{"formula": "amorphous In-Zn oxide (In:Zn = 1:2)", "case": "O atom (bonded to 1 In and 3 Zn at 1.96 to 2.13 Å), defect-free, quenched sample 7", "xc": "r2SCAN", "remark": "such values missed their lab check; a learned potential made the glass", "¹⁷O quadrupole coupling constant (C_Q) [MHz]": 4.69, "η_Q": 0.15}
{"formula": "hexagonal GaN", "case": "In-on-Ga substitution complexed with a Cd-on-Ga substitution, charge 0, spin 1/2, about Cs symmetry, nucleus: Ga with 4 N at 1.93 to 1.95 Å, 1.95 Å from the atom with the most spin, mean of 2 alike", "xc": "DD-PBE0 on HSE06 geometries", "⁶⁹Ga quadrupole coupling constant [MHz]": 13.1, "∫(ρ↑ − ρ↓) dV over the atom's Voronoi cell [electrons]": -0.004}
{"formula": "O_i in the interface region of Al2O3 on Ga-terminated GaAs(001)", "case": "6.2 Å into the amorphous Al2O3 from interface 1, the upper cation-terminated (001) face of GaAs against Al2O3, bonded to 1 Al + 1 O at charge 0, bonded to 3 Al at charge -2, Fermi level at the VBM of GaAs, against O2 molecules", "xc": "HSE06", "remark": "one site in one model; not checked against measurements", "formation energy (q = 0) [eV]": 0.62}
{"formula": "the reaction Mo(CH2CHCH2)(Cp)* → Mo(Cp)* + CH2CHCH2* on Mo(110)", "xc": "harmonic transition-state theory on rev-vdW-DF2", "remark": "this method missed its lab check on barriers; an adsorbate's ring lies on the surface, and has nearly left its metal", "log10(k_rev/s⁻¹) at 300 °C, per site at unit coverages": 5.5}
{"formula": "zinc-blende GaP", "case": "Zr-on-Ga substitution, charge -1, spin 1, about Td symmetry, nucleus: P with 3 Ga at 2.33 to 2.34 Å and 1 Zr at 2.51 Å, 2.51 Å from the atom with the most spin, mean of 4 alike", "xc": "r²SCAN on HSE06 geometries", "∫(ρ↑ − ρ↓) dV over the atom's Voronoi cell [electrons]": 0.062}
{"formula": "amorphous InGaZnO_x (In/Ga/Zn molar ratio 2/1/1)", "case": "O atom (of a hydroxyl; neighbours Zn at 2.08 Å (which has 4 O), In at 2.17 Å (6 O), Zn at 2.21 Å (6 O); H at 0.972 Å; 0.97 Å from the defect) at interstitial H (charge +1; as a hydroxyl; nearest metals Zn at 2.5 Å, In at 2.6 Å, Zn at 2.7 Å, Ga at 2.9 Å and Zn at 2.9 Å)", "xc": "r2SCAN", "remark": "such values missed their lab check; a learned potential made the glass; includes a lasting rearrangement of the glass", "¹⁷O quadrupole coupling constant (C_Q) [MHz]": -6.07, "η_Q": 0.71}
{"formula": "gaseous Ru(CO)(tBu-dad)⁺", "case": "rearranged, cation of: carbonyl(1,4-di-tert-butyl-1,4-diazabutadiene)ruthenium", "xc": "ωB97M-V//ωB97X-D3(BJ)", "spin multiplicity of the ground state": 2}
{"formula": "zircon-type HfSiO4", "case": "missing O atom complexed with a La-on-Hf substitution, charge 0, spin 1/2, about Cs symmetry, nucleus: La with 7 O at 2.30 to 2.46 Å, part of the defect, 3.57 Å from the atom with the most spin", "xc": "PBEsol on HSE06 geometries", "remark": "this charge is never the stable one", "∫(ρ↑ − ρ↓) dV over the atom's Voronoi cell [electrons]": 0.081}
{"formula": "wurtzite AlN", "sg": "P63mc", "case": "S on N's site next to a vacancy of N, charge -1, spin 1/2, about C1 symmetry, nucleus: Al with 3 N at 1.94 to 1.97 Å, with the most spin", "xc": "PBEsol on HSE06 geometries", "e²qQ/h of ²⁷Al [MHz]": -4.25, "∫(ρ↑ − ρ↓) dV over the atom's Voronoi cell [electrons]": 0.183}
{"formula": "amorphous In-Ga-Zn oxide (In:Ga:Zn = 2:3:1)", "case": "O atom (bonded to 2 In and 2 Zn at 1.92 to 2.15 Å), defect-free, quenched sample 8", "xc": "r2SCAN", "remark": "such values missed their lab check; a learned potential made the glass", "¹⁷O quadrupole coupling constant (C_Q) [MHz]": -2.27, "η_Q": 0.56}
{"formula": "third transition state in the aqueous cleavage of the Si-O bond of Si(CF3)(OH)2-OSiH3 (a cluster model of a low-k film or a silane's monolayer) by acid hydrolysis with H3O⁺", "case": "3 further explicit waters, etchant at 1 mol/L, associative path; at this point: Si-O breaks and H transfer", "xc": "B3LYP-D4/C-PCM", "interatomic distance r(Si-O) for the bond to the departing group [Å]": 2.311, "unsigned wavenumber of the imaginary mode [cm^-1]": 123}
{"formula": "4H-SiC", "sg": "P63mc, hexagonal", "case": "Sc-on-Si substitution complexed with a B-on-C substitution, 4H polytype, charge 0, on the C site with 4 Si at 1.88 to 1.90 Å and the Si site with 4 C at 1.88 to 1.89 Å, atom: B with 3 Si at 1.91 to 1.96 Å and 1 Sc at 2.22 Å, part of the defect", "xc": "r²SCAN ΔSCF", "remark": "such values missed their lab check, which had only other elements", "initial-state contribution to the B 1s core-level shift relative to substitutional B on the Si site in charge state -1 [eV]": -0.51}
{"formula": "monoclinic ZrO2", "sg": "P21/c", "case": "Ti on Zr's site next to interstitial F, in its lowest form at each charge", "xc": "HSE06", "remark": "the supercell may bias an open shell's anisotropy; not checked against measurements", "formation enthalpy change ΔH_f of the defect (q = -2, E_F = E_VBM) at -1.5% hydrostatic volumetric strain [meV]": 12, "formation enthalpy change ΔH_f of the defect (q = -2, E_F = E_VBM) at +1.5% hydrostatic volumetric strain [meV]": 25, "E_form(ε_biax = -2%) − E_form(ε_biax = 0), (001) plane, q = -2, E_F = E_V [meV]": 117, "E_form(ε_biax = +2%) − E_form(ε_biax = 0), (001) plane, q = -2, E_F = E_V [meV]": -50, "formation energy relative to the unstrained crystal at -1% strain under [100] uniaxial stress, charge -2, Fermi energy at the valence band edge [meV]": 16, "formation energy relative to the unstrained crystal at +1% strain under [100] uniaxial stress, charge -2, Fermi energy at the valence band edge [meV]": -12}
{"formula": "amorphous Ga-Zn oxide (Ga:Zn = 5:1)", "case": "O atom (of those within 4 Å) whose 1s level changes most at an O vacancy (charge +2)", "xc": "HSE06 ΔSCF on r²SCAN geometries", "remark": "not checked against measurements; a learned potential made the glass; some sites include a lasting rearrangement of the glass", "dispersion (1 s.d.) of oxygen 1s core-level shifts among 35 sites [eV]": 0.50}
{"formula": "reaction Al(dmap)* → Al* + dmap* on Al/Cu-terminated η2-CuAl(001) (axes b < c < a)", "case": "dmap: 1-dimethylamino-2-propoxide", "xc": "optB88-vdW//rev-vdW-DF2", "remark": "the same calculation in rev-vdW-DF2 missed its lab check; DFT didn't follow the whole path", "reaction barrier measured from the adsorbed reactant [eV]": 1.23}
{"formula": "the reactant complex of the gas-phase protolysis Al(CH3)2Cl + CH3CH2OH → Al(CH3CH2O)(CH3)Cl + CH4", "case": "singlet", "xc": "ωB97X-D3(BJ)", "hydrogen–carbon distance for the bond that the reaction forms [Å]": 2.92, "Mayer bond index of the H-C bond that the reaction creates": 0.00}